Formula & Space group & System & Method & Remark & Result \\
\hline
HfFe4Au & F-43m & 197Au Mössbauer spectrum & r2SCAN & - & quadrupole splitting (Au) 0.00 mm/s \\
Ba$_3$Y$_2$O$_5$F$_2$ & No. 139 & - & HSE06 & - & calculated least direct gap 5.22 eV; calculated band gap with spin-orbit coupling 5.17 eV \\
Sr2ZnO2Br2 & I4/mmm & - & r²SCAN+rVV10 & - & mean Bader charge (Sr) 1.57 e; mean Bader charge (Zn) 1.23 e; mean Bader charge (O) -1.41 e; mean Bader charge (Br) -0.78 e \\
LaScIr & P4/nmm & - & r2SCAN & - & colour CIELAB (L*) 71; colour CIELAB (a*) 7; colour CIELAB (b*) -3; colour CIELAB (C*) 7 \\
Ag$_5$Sn$_2$ & No. 15 & - & r2SCAN & - & mean Bader charge (Ag) -0.08 e; mean Bader charge (Sn) 0.21 e \\
Na2PrSmSe4 & P2/m & - & r²SCAN+rVV10 & - & electrons per atom (filled shells, Pr 5d) 1.8; electrons per atom (filled shells, Sm 5d) 1.8; electrons per atom (filled shells, Se 4p) 4.9; band centre from the valence band top (filled shells, Se 4p) -1.48 eV \\
Zr$_7$In & No. 225 & - & r2SCAN & - & plasma frequency 3.74 eV; rms Fermi velocity 3.25 ×10⁵ m/s; resistivity times mean free path 12.4 ×10⁻¹⁶ Ω m² \\
Cs$_2$AlBS$_4$ & No. 70 & - & HSE06 & - & calculated least direct gap 4.39 eV; calculated band gap with spin-orbit coupling 4.23 eV \\
Nb$_2$Te$_2$Se & No. 12 & - & r2SCAN & metallic, and in good metals electrons carry most of the heat & electronic thermal conductivity by Wiedemann Franz at 300 K 4.3 W/(m K); bulk over shear modulus 1.34; longitudinal sound speed 3.72 km/s; transverse sound speed 2.27 km/s; mean sound speed 2.51 km/s; Debye temperature 260 K; minimum lattice thermal conductivity 0.56 W/(m K) \\
MnCo$_4$Zn$_2$ & No. 65 & - & r2SCAN & - & plasma frequency 5.62 eV; rms Fermi velocity 4.65 ×10⁵ m/s; resistivity times mean free path 10.4 ×10⁻¹⁶ Ω m²; lowest plasma frequency 5.59 eV; highest plasma frequency 5.66 eV; resistivity times mean free path along best axis 9.20 ×10⁻¹⁶ Ω m² \\
PdZr$_6$Cl$_{15}$ & No. 229 & - & r²SCAN+rVV10 & - & wavelength (dip in reflectance) 620 nm; reflectance (dip in reflectance) 14 % \\
dithallium tritelluride & No. 9 & - & r²SCAN+rVV10 shifted to the HSE06 gap & - & refractive index at long wavelengths 4.19; electronic permittivity 17.5; refractive index at 589 nm 4.45; birefringence at long wavelengths 1.240; birefringence at 589 nm 1.218; onset of direct absorption at 1 per μm 1.21 eV \\
Ta$_5$GaB$_2$ & No. 140 & - & r2SCAN & - & reflectance (450 nm) 46 %; reflectance (550 nm) 49 %; reflectance (633 nm) 50 %; reflectance (650 nm) 51 % \\
LaFeN$_3$ & No. 12 & - & r2SCAN & - & gap slope with pressure -5.8 meV/GPa; calculated gap slope with log volume 0.47 eV; calculated least direct gap slope with log volume 0.70 eV; log moment slope with log volume 1.14; hydrostatic bulk modulus 82.2 GPa \\
Cs$_4$BaP$_6$O$_{18}$ & No. 159 & - & r²SCAN shifted to the HSE06 gap & - & refractive index at long wavelengths 1.56; electronic permittivity 2.43; refractive index at 589 nm 1.57; birefringence at long wavelengths 0.020; birefringence at 589 nm 0.021; Abbe number 76 \\
C$_5$H$_{11}$NO & No. 43 & - & HSE06 & - & calculated least direct gap 6.17 eV; calculated band gap with spin-orbit coupling 6.17 eV \\
Zr$_5$O$_2$N$_5$ & No. 12 & - & r2SCAN & - & unscreened plasma energy of free electrons 2.83 eV; least unscreened plasma energy over polarisations 1.34 eV; lowest plasmon 1.37 eV; interband onset 2.07 eV; width of clear window above plasmon 0.70 eV; sunlight absorbed by an opaque piece 70 % \\
YI$_2$F & No. 71 & - & r²SCAN + spin-orbit coupling & - & valence spin splitting 0.00 meV; valence spin splitting coefficient α 0.00 eV Å; conduction spin splitting 0.00 meV; conduction spin splitting coefficient α 0.00 eV Å \\
C$_7$H$_8$BBrO$_3$ & No. 2 & - & r²SCAN+rVV10 & - & calculated band gap 3.44 eV \\
MgAl10O16 & R3m & - & r2SCAN & - & bulk over shear modulus 1.84; longitudinal sound speed 9.92 km/s; transverse sound speed 5.57 km/s; mean sound speed 6.20 km/s; Debye temperature 879 K; minimum lattice thermal conductivity 2.7 W/(m K) \\
yttrium fluoroselenide & No. 63 & - & r2SCAN & - & bulk modulus 59 GPa \\
Ba$_2$Ag$_2$S$_3$ & No. 12 & - & r²SCAN+rVV10 & - & shear modulus 16.0 GPa; Young's modulus 43.8 GPa; Poisson ratio 0.36; density 5.55 g/cm³; hydrostatic bulk modulus 52.8 GPa; universal anisotropy index 11 \\
RbKUO4 & I4mm & - & r2SCAN & - & electrons per atom (filled shells, Rb 4p) 5.9; band centre from the valence band top (filled shells, Rb 4p) -9.53 eV; electrons per atom (filled shells, K 3p) 6.0; band centre from the valence band top (filled shells, K 3p) -12.53 eV; electrons per atom (filled shells, U 6d) 1.7; band centre from the valence band top (filled shells, U 6d) -3.15 eV \\
K$_2$MnCrCl$_6$ & No. 87 & - & r²SCAN+U+rVV10 & - & field gradient Vzz (K) -0.84 ×10²¹ V/m²; field gradient's asymmetry (K) 0.00; quadrupole coupling size (K) 1.22 MHz; highest NQR line (K) 0.611 MHz; field gradient Vzz (Mn) -2.70 ×10²¹ V/m²; field gradient's asymmetry (Mn) 0.00 \\
LaPtAuSi$_2$ & No. 129 & - & r2SCAN & - & shear modulus 64.4 GPa; Young's modulus 167 GPa; Poisson ratio 0.30; density 10.3 g/cm³; hydrostatic bulk modulus 137 GPa; universal anisotropy index 0.21 \\
Y8NSe3S4 & R-3m & - & r2SCAN & - & reflectance (450 nm) 23 %; reflectance (550 nm) 46 %; reflectance (633 nm) 54 %; reflectance (650 nm) 56 % \\
Ti$_4$MnSb$_2$ & No. 140 & - & r2SCAN & - & sizes of spin moments (with spin-orbit coupling, Ti) 0.61 μB; sizes of spin moments (with spin-orbit coupling, Mn) 2.36 μB; net spin moment (with spin-orbit coupling) 0.89 μB per formula unit \\
Tl$_3$Pb$_4$ & No. 139 & - & r2SCAN & - & wavelength (dip in reflectance) 700 nm; reflectance (dip in reflectance) 69 % \\
ScIrZn & No. 189 & - & r2SCAN & - & nearest neighbours (Ir–Zn) 2.60 Å; nearest neighbours (Sc–Ir) 2.78 Å \\
Rh$_2$Ir & No. 71 & - & r2SCAN & - & reflectance (450 nm) 77 %; reflectance (550 nm) 81 %; reflectance (633 nm) 80 %; reflectance (650 nm) 80 % \\
Fr2MnI5 & I4mm & - & r²SCAN+U+rVV10 & - & electron density of states mass 2.0 m_e; effective density of conduction states at 300 K 7.3e+19 per cm³; distance to the next conduction band of its spin 3.64 eV; distance to the conduction bottom of the other spin 2.76 eV; hole mass 1.1 m_e; hole density of states mass 3.5 m_e \\
Pt$_2$Ag$_5$ & No. 12 & - & r2SCAN & - & permittivity at 633 nm (ε1) -8.0; permittivity at 633 nm (ε2) 15 \\